Calculated properties

Calculations on Ag2ScPd2 (space group C2/m) with HSE03 yield a computed energy gap of 0.00 eV. With SOGGA, we obtain for CuIn2SbSe2 (space group I-4m2) (constrained to the CuIn2AsSe2 lattice) a computed energy gap of 0.00 eV.